First-principles data

| Crystal | System | Method | Remark | Result |
|---|---|---|---|---|
| Ga dangling bond (backed by three N) with added H near the interface of SiO2 on GaN(1-100) | 0.6 angstroms inside the GaN from interface 1 | HISS | one site in one model; a lower structure may be missing; the passivant doesn't stay bonded at the defect; the defect moves or rebonds away from this site; not checked against measurements | ΔE_rxn for passivation at EF = (EC + EV)/2 of GaN (molecular H2 reservoir, negative = exothermic) -0.20 eV |
| substitutional Ge on an Ga site with added H near the amorphous Al2O3/amorphous InGa3Zn2O8 interface | within non-crystalline InGa3Zn2O8, 2.1 Å from interface no. 1 | DFT-HSE06 | one site in one model; includes a wider rearrangement of the stack; not checked against measurements | reaction energy for defect passivation using H2 molecules as source or sink of atoms, Fermi level at the middle of the amorphous InGa3Zn2O8 band gap (exothermic negative) -1.77 eV |
| near-interface C_O with added H in a-SiO2/a-InGaZnO4 (model 2) | within non-crystalline SiO2, 1.7 Å from interface no. 1 | DFT-r2SCAN | one site in one model; not checked against measurements | reaction energy for defect passivation using H2 molecules as source or sink of atoms, Fermi level at the middle of the amorphous InGaZnO4 band gap (exothermic negative) -1.51 eV |
| W on In's site with added H near the interface of amorphous Al2O3 on bixbyite In2O3(001) | 0.9 Å into the bixbyite In2O3 from interface 1 | DFT-r2SCAN | one site in one model; the passivant doesn't stay bonded at the defect; its depth differs with its charge; not checked against measurements | passivation reaction energy with respect to H2 molecules, with the Fermi level at midgap of bixbyite In2O3 (negative = exothermic) -1.24 eV |
| substitutional Mg on an Ga site with added H near the amorphous Al2O3/amorphous InGaZnO4 interface | within non-crystalline InGaZnO4, 2.3 Å from interface no. 1 | DFT-r2SCAN | one site in one model; not checked against measurements | reaction energy for defect passivation using H2 molecules as source or sink of atoms, Fermi level at the middle of the amorphous InGaZnO4 band gap (exothermic negative) -2.32 eV |
| Si dangling bond (backed by two Si and one O) with added H near the interface of La-doped HfO2/SiO2 on Si(001) | 0.5 Å below the upper SiO2/Si(001) interface (interface 1), in the Si | DFT-r2SCAN | one site in one model; a lower structure may be missing; the same calculation in HSE06 missed its lab check | passivation reaction energy ΔEr (products minus reactants, H2 molecules as the atom reservoir, EF at mid-gap of Si) -1.32 eV |
| substitutional Al on an In site with added H near the amorphous HfO2/amorphous In3GaZn2O8 interface | within non-crystalline In3GaZn2O8, 3.3 Å from interface no. 1 | DFT-r2SCAN | one site in one model; not checked against measurements | reaction energy for defect passivation using H2 molecules as source or sink of atoms, Fermi level at the middle of the amorphous In3GaZn2O8 band gap (exothermic negative) -1.11 eV |
| dangling bond on a Si atom back-bonded to three Si atoms, with H added, near the interface between HfO2 and Si(001) | 0.7 Å deep in Si, interface 2, bottom Si(001)/HfO2 interface | DFT-r2SCAN | one site in one model; a lower structure may be missing; the same calculation in HSE06 missed its lab check | passivation reaction energy ΔEr (products minus reactants, H2 molecules as the atom reservoir, EF at mid-gap of Si) -0.58 eV |
| nitrogen dangling bond (two silicon neighbors) with added hydrogen close to the interface between Si3N4 and (001) silicon | within non-crystalline Si3N4, 0.4 Å from interface no. 1 | HISS | one site in one model; the defect moves or rebonds away from this site; a lower structure may be missing; not checked against measurements | passivation reaction energy ΔEr (products minus reactants, H2 molecules as the atom reservoir, EF at mid-gap of Si) -1.06 eV |
| H-decorated O vacancy near the interface of amorphous HfO2 on amorphous In2O3 | within non-crystalline In2O3, 2.4 Å from interface no. 1 | DFT-r2SCAN | one site in one model; a lower structure may be missing; the passivant doesn't stay bonded at the defect; includes a wider rearrangement of the stack; not checked against measurements | reaction energy for defect passivation using H2 molecules as source or sink of atoms, Fermi level at the middle of the amorphous In2O3 band gap (exothermic negative) -1.43 eV |
| Al on Zn's site with added H near the interface of amorphous Al2O3 on amorphous InGaZn4O7 | 6.7 Å into the amorphous InGaZn4O7 from interface 1 | DFT-r2SCAN | one site in one model; not checked against measurements | reaction energy for defect passivation using H2 molecules as source or sink of atoms, Fermi level at the middle of the amorphous InGaZn4O7 band gap (exothermic negative) -1.22 eV |
| H-decorated O vacancy near the interface of amorphous HfO2 on amorphous InGaZnO4 | within non-crystalline HfO2, 0.0 Å from interface no. 1 | DFT-r2SCAN | one site in one model; includes a wider rearrangement of the stack; a lower structure may be missing; the passivant doesn't stay bonded at the defect; its depth differs with its charge; not checked against measurements | reaction energy for defect passivation using H2 molecules as source or sink of atoms, Fermi level at the middle of the amorphous InGaZnO4 band gap (exothermic negative) -1.67 eV |
| Si dangling bond (backed by two Si and one Ge) with added H near the interface of HfO2/SiO2 on Si0.5Ge0.5(001) strained to Si | d = 0.6 Å into Si0.5Ge0.5, measured from interface 1 (SiO2 on the upper (001) face of Si0.5Ge0.5) | DFT-r2SCAN | one site in one model; a lower structure may be missing; the same calculation in HSE06 missed its lab check | ΔE_rxn for passivation at EF = (EC + EV)/2 of Si0.5Ge0.5 (molecular H2 reservoir, negative = exothermic) -1.02 eV |
| H-decorated O vacancy near the interface of amorphous HfO2 on amorphous InGaZn4O7 | within non-crystalline InGaZn4O7, 0.1 Å from interface no. 2 | DFT-HSE06 | one site in one model; a lower structure may be missing; the passivant doesn't stay bonded at the defect; includes a wider rearrangement of the stack; its depth differs with its charge; not checked against measurements | reaction energy for defect passivation using H2 molecules as source or sink of atoms, Fermi level at the middle of the amorphous InGaZn4O7 band gap (exothermic negative) -2.09 eV |
| Ge dangling bond (backed by two Ge and one Si) with added H near the interface of SiO2 on relaxed Si0.25Ge0.75(001) | 0.5 angstroms inside the Si0.25Ge0.75 from interface 2 | DFT-r2SCAN | one site in one model; a lower structure may be missing; the same calculation in HSE06 missed its lab check | ΔE_rxn for passivation at EF = (EC + EV)/2 of Si0.25Ge0.75 (molecular H2 reservoir, negative = exothermic) -0.53 eV |
| C dangling bond (backed by three Si, a C adatom over a second-layer C) with added H near the interface of SiO2 on the polar faces of 4H-SiC (model 2) | 0.4 Å into a-SiO2 from interface 1, SiO2/4H-SiC(0001) (Si face) | HISS | one site in one model; a lower structure may be missing; the same calculation in HSE06 missed its lab check | energy change on passivation with the atomic chemical potential set by H2 molecules and the Fermi level at the center of the 4H-SiC bandgap (negative if energy is released) -1.40 eV |
| V_Ga + H near the interface of an amorphous HfO2 film on amorphous InGa3Zn2O8 | within non-crystalline InGa3Zn2O8, 3.0 Å from interface no. 1 | DFT-r2SCAN | one site in one model; includes a wider rearrangement of the stack; the passivant doesn't stay bonded at the defect; its depth differs with its charge; not checked against measurements | reaction energy for defect passivation using H2 molecules as source or sink of atoms, Fermi level at the middle of the amorphous InGa3Zn2O8 band gap (exothermic negative) -1.88 eV |
| As dangling bond (backed by one Al, one Ga and one In) with added H near the interface of Al2O3 on As-terminated In0.5Ga0.5As(001) | in the In0.5Ga0.5As layer, 0.8 Å from its lower arsenic-terminated (001) boundary with Al2O3 (interface 2) | HISS | one site in one model; the defect moves or rebonds away from this site; a lower structure may be missing; not checked against measurements | ΔE_rxn for passivation at EF = (EC + EV)/2 of In0.5Ga0.5As (molecular H2 reservoir, negative = exothermic) -0.19 eV |
| Si dangling bond (backed by two O and one Si) with added H near the interface of SiO2 on Si(001) (model 2) | within non-crystalline SiO2, 0.9 Å from interface no. 1 | DFT-r2SCAN | one site in one model; the defect moves or rebonds away from this site; a lower structure may be missing; the same calculation in HSE06 missed its lab check | passivation reaction energy ΔEr (products minus reactants, H2 molecules as the atom reservoir, EF at mid-gap of Si) -0.27 eV |
| C on Si's site with added H near the interface of HfO2/SiO2 on Si0.75Ge0.25(001) strained to Si | d = 3.1 Å into Si0.75Ge0.25, measured from interface 1 (SiO2 on the upper (001) face of Si0.75Ge0.25) | DFT-r2SCAN | one site in one model; not checked against measurements | ΔE_rxn for passivation at EF = (EC + EV)/2 of Si0.75Ge0.25 (molecular H2 reservoir, negative = exothermic) 0.12 eV |
| N on Si's site with added H near the interface of Al2O3 on Si(001) | 3.5 Å into the Si from interface 1, the upper (001) face of Si against Al2O3 | DFT-HSE06 | one site in one model; the passivant doesn't stay bonded at the defect; not checked against measurements | passivation reaction energy ΔEr (products minus reactants, H2 molecules as the atom reservoir, EF at mid-gap of Si) -0.80 eV |
| regular Si-Si bond with added H near the interface of Si4O5N2 on Si(001) | 1.0 Å from interface 1 on the Si side | HISS | one site in one model; the passivant doesn't stay bonded at the defect; not checked against measurements | passivation reaction energy ΔEr (products minus reactants, H2 molecules as the atom reservoir, EF at mid-gap of Si) 0.28 eV |
| an O vacancy with added 2 H near the interface of amorphous HfO2 on amorphous SiO2 | 0.3 Å into the amorphous HfO2 from interface 1 | HISS | one site in one model; a lower structure may be missing; not checked against measurements | reaction energy for defect passivation using H2 molecules as source or sink of atoms, Fermi level at the middle of the amorphous HfO2 band gap (exothermic negative) -0.07 eV |
| a C dangling bond (backed by three Si) with added H near the interface of Al2O3 on 4H-SiC(0001) | 1.1 Å into the 4H-SiC from interface 2, the C face, (000-1), of 4H-SiC against Al2O3 | DFT-r2SCAN | one site in one model; a lower structure may be missing; the same calculation in HSE06 missed its lab check | energy change on passivation with the atomic chemical potential set by H2 molecules and the Fermi level at the center of the 4H-SiC bandgap (negative if energy is released) -1.46 eV |